Simulation summary

When the aqueous reaction HCl + [Al(OH)3(NH2)]⁻ → NH3 + [AlCl(OH)3]⁻ (undissociated molecules at 1 mol/L in pure water, no explicit solvent) is calculated with ωB97M-V/C-PCM//B3LYP-D4 (remark: checked against only a few measurements), the Gibbs energy of reaction at 25 °C is -131.5 kJ/mol.
When the aqueous reaction H2O + SiF(OH)(OSiH3)2 → SiH3(OH) + SiF(OH)2(OSiH3) (undissociated molecules at 1 mol/L in pure water, no explicit solvent) is calculated with DLPNO-CCSD(T)/CBS//B3LYP-D4 plus ωB97M-V/SMD solvation (remark: checked against only a few measurements), the Gibbs energy of reaction at 25 °C is 6.6 kJ/mol.
When the aqueous reaction H3PO4 + Si(OH)(OSiH3)2(NHSiH3) → Si(OH)(OSiH3)(NHSiH3)(OP(O)(OH)2) + SiH3(OH) (undissociated molecules at 1 mol/L in pure water, no explicit solvent) is calculated with PBE0-D3(BJ)/SMD//B3LYP-D4 (remark: checked against only a few measurements), the Gibbs energy of reaction at 25 °C is 8.6 kJ/mol.
We ran DLPNO-CCSD(T)/CBS//B3LYP-D4 plus ωB97M-V/SMD solvation on the transformation of Si(OH)3(OSi(OH)3) into Si(OH)3(OS(O)2(OH)) by aqueous H2SO4 with release of Si(OH)4 (solutes in molecular (undissociated) form, 1 M in pure water, implicit solvation only) (remark: checked against only a few measurements) and found that its Gibbs energy of reaction at 25 °C is 14.8 kJ/mol.
We ran DLPNO-CCSD(T)/CBS//B3LYP-D4 plus ωB97M-V/SMD solvation on the aqueous reaction HF + SiH(SiH3)2(OSiH3) → SiF(SiH3)2(OSiH3) + H2 (undissociated molecules at 1 mol/L in pure water, no explicit solvent) (remark: checked against only a few measurements; the continuum hydrates HF too weakly) and found that its Gibbs energy of reaction at 25 °C is -103.2 kJ/mol.
We ran ωB97M-V/C-PCM//B3LYP-D4 on the reaction HF + Ge(SiH3)(OSiH3)3 → GeF(OSiH3)3 + SiH4 in aqueous solution (solutes in molecular (undissociated) form, 1 M in pure water, implicit solvation only) (remark: checked against only a few measurements) and found that its Gibbs energy of reaction at 25 °C is -39.3 kJ/mol.
When the aqueous reaction HF + H3FO6Si4 (SMILES F[Si]12O[SiH]3O[SiH](O[SiH](O3)O1)O2) → H4F2O6Si4 (SMILES O[SiH]1O[SiH]2O[SiH](O1)O[Si](F)(F)O2) (solutes in molecular (undissociated) form, 1 M in pure water, implicit solvation only) is calculated with r²SCAN-D4/SMD//B3LYP-D4 (remark: checked against only a few measurements; the continuum hydrates HF too weakly), the Gibbs energy of reaction at 25 °C is -89.4 kJ/mol.
When the reaction H2O2 + Ge(OH)3(GeH3) → H2O + Ge(OH)3(OGeH3) in aqueous solution (solutes in molecular (undissociated) form, 1 M in pure water, implicit solvation only) is calculated with DLPNO-CCSD(T)/CBS//B3LYP-D4 plus ωB97M-V/SMD solvation (remark: checked against only a few measurements), the Gibbs energy of reaction at 25 °C is -372.7 kJ/mol.
When the reaction CH3C(O)OOH + SiH2(OH)(PH2) → CH3COOH + SiH2(OH)(OPH2) in aqueous solution (solutes in molecular (undissociated) form, 1 M in pure water, implicit solvation only) is calculated with DLPNO-CCSD(T)/CBS//B3LYP-D4 plus ωB97M-V/SMD solvation (remark: checked against only a few measurements), the Gibbs energy of reaction at 25 °C is -405.0 kJ/mol.
We ran DLPNO-CCSD(T)/CBS//B3LYP-D4 plus ωB97M-V/SMD solvation on the reaction H2O + SiH2(OH)(PH2) → SiH2(OH)2 + PH3 in aqueous solution (solutes in molecular (undissociated) form, 1 M in pure water, implicit solvation only) (remark: checked against only a few measurements) and found that its Gibbs energy of reaction at 25 °C is -85.4 kJ/mol.
We ran PBE0-D3(BJ)/SMD//B3LYP-D4 on the aqueous reaction HOOCCOOH + Zn(OH)(OGa(OH)2(H2O))(H2O)2 → Ga(OH)2(OC(O)(C(O)(OH)))(H2O) + Zn(OH)2(H2O)2 (solutes in molecular (undissociated) form, 1 M in pure water, implicit solvation only) (remark: checked against only a few measurements) and found that its Gibbs energy of reaction at 25 °C is 43.6 kJ/mol.
When the aqueous reaction H2O2 + Ta(O)(OH)2(OTa(O)(OH)2) → Ta(O)(OH)3 + Ta(O)(OH)2(OOH) (undissociated molecules at 1 mol/L in pure water, no explicit solvent) is calculated with r²SCAN-D4/SMD//B3LYP-D4 (remark: checked against only a few measurements), the Gibbs energy of reaction at 25 °C is 15.9 kJ/mol.